First-principles data

Bi2In3GaSe9 [P21/m], (101) surface | r2SCAN+rVV10 | E_surf: 0.3 J/m2
CrTi₂O₅ [P1̄, triclinic] | r2SCAN+U+rVV10 | density: 4.51 g/cm³ | energy relative to competing phases: -1 meV/atom
BiCu2O4 [I41/a], (110) surface | the study of a molecule's splitting in DFT (r2SCAN, on a path from the gas that only a learned potential relaxed) (remark: on (110)) | r2SCAN H₂O(g) dissociative chemisorption barrier: 0.00 eV
CsSb₂S₄ [P1̄, triclinic] | r2SCAN+rVV10 | self-trapped hole level depth: 0.92 eV | self-trapping energy for holes: 0.304 eV
Mo2Co21B6 [Fm-3m] | DFT (r2SCAN) | V/N: 10 Å³/atom
YTa₃N₆ [P2₁/m, monoclinic], hydrogen interstitial defect | a hydrogen-like model (on r2SCAN's band mass) (remark: a hydrogen-like estimate) | donor depth below E_c: 0.00 eV | trap depth of the deepest defect level, relative to the nearest band edge: 0.00 eV
Ni₂PtSn₄ [R3̄m, rhombohedral] | r2SCAN+rVV10 | ΔE_f: -0.3 eV/atom
K₂HgSnTe₄(2 1 1) slab [I4̄2m, tetragonal] | r2SCAN+rVV10 | E_surf: 0.4 J/m2
Ta₃Te₄S₂ [C2/m, monoclinic] | r2SCAN+D4 | net magnetization: 0.0 Bohr magnetons per atom
MnAsO₄ [P2₁/c, monoclinic] | r2SCAN+U | ΔE_f: -1.7 eV/atom
CaO2 [I4/mmm] | r2SCAN0 | V/N: 12 Å³/atom
Sc7Ir2Te2 [Imm2] | DFT (r2SCAN) | net magnetization: 0.0 Bohr magnetons per atom
Zr₃N₂ [R3̄m, rhombohedral] | DFT (r2SCAN) | density: 6.88 g/cm³ | energy relative to competing phases: 15 meV/atom | atomisation energy per atom: 6.92 eV/atom | density of states at the Fermi level: 0.40 per eV per atom
Ni₃CuO(1 0 0) slab [Pm3̄m, cubic] | DFT (r2SCAN) (remark: on the NiCu side of (100), next to Cu and Ni) | N₂ dissociation barrier relative to the adsorbed molecule at the r2SCAN level: 2.31 eV | r2SCAN N₂(g) dissociative chemisorption barrier: 1.13 eV | r2SCAN energy of N₂ fragments coadsorbed on neighboring sites: -0.24 eV | transition-state energy E_TS for dissociative adsorption of N₂ (r²SCAN): 1.125 eV
InNbO3 [C2/m] | an optimally tuned hybrid with spin-orbit coupling | calculated electronic band gap: 3.1 eV
ZrPtCd [P6₃/mmc, hexagonal] | DFT (r2SCAN) | V/N: 19 Å³/atom
NaInSnO₄ [Pnma, orthorhombic] | DFT (r2SCAN) | V/N: 12 Å³/atom
Ni₂SnP [Pnma, orthorhombic] | DFT (r2SCAN) | density: 7.65 g/cm³ | energy relative to competing phases: -2 meV/atom | atomisation energy per atom: 4.38 eV/atom | density of states at the Fermi level: 0.30 per eV per atom
ZrTiInN [P3̄m1, trigonal], neutral missing zirconium atom, Zr-rich | DFT (r2SCAN) | energy of formation: 2.8 eV
LaCu₄Al₂ [Pnma, orthorhombic] | DFT (LDA) | density: 7.08 g/cm³ | energy relative to competing phases: 14 meV/atom | density of states at the Fermi level: 0.35 per eV per atom
Ba3MgIr2O9 [P63/mmc], (10-10) surface | DFT (r2SCAN) | E_vac − E_F: 3.0 eV
K4Ge2Si3O12 [R-3c] | QSGW with the vertex | bandgap E_g (QSGW + vertex): 7.43 eV | minimum direct band gap from QSGW with vertex corrections: 7.43 eV
BaPbBr₂F₂ [P4mm, tetragonal] | hybrid DFT (HSE06) | calculated minimum direct energy gap: 4.39 eV | calculated band gap with SOC: 3.79 eV | density: 6.23 g/cm³
ordered Hg₀.₄Cd₀.₄Zn₀.₂Te [C2, monoclinic] | r2SCAN+rVV10 | hydrogenic donor ionization energy E_D: 3.3 meV | effective Bohr radius of a hydrogenic donor: 150.3 Å | static permittivity ε_s in the screened Coulomb potential of a point charge: 14.7